| Compound | Space group | Case | Functional | Remark | Result |
|---|---|---|---|---|---|
| Hf3GeO8 | P-43m | Cr on Hf's site | DFT-HSE06 | - | transition level above valence band (-1/-2) 4.12 eV; transition level below conduction band (-1/-2) 1.98 eV; transition level above valence band (-2/-4) 5.57 eV; transition level below conduction band (-2/-4) 0.54 eV |
| (001) ordered Rb₀.₅Li₀.₅F surface | #15 | terminated by Rb over F, from the bulk band edges | DFT-r2SCAN | - | electron affinity -0.39 eV |
| Ta₁₋ₓMoₓ (x = 0.5) | #229 | random alloy | DFT-r2SCAN | - | mean nearest neighbour distances (Ta–Ta) 2.83 Å; mean nearest neighbour distances (Ta–Mo) 2.78 Å; mean nearest neighbour distances (Mo–Mo) 2.76 Å |
| Ag₂W₂O₇ | #2 | vacancy on the Ag sublattice, site 2i at 0.22 0.83 0.54 | r²SCAN with HSE06 band edges | further charges may be stable | zero phonon line (electron capture at charge 0) 2.31 eV; relaxation energy (electron capture at charge 0) 0.38 eV; mean phonon energy (electron capture at charge 0) 65 meV; classical barrier to nonradiative capture (electron capture at charge 0) 2.50 eV; emission peak if radiative (electron capture at charge 0) 1.94 eV; emission width at 300 K (electron capture at charge 0) 0.40 eV |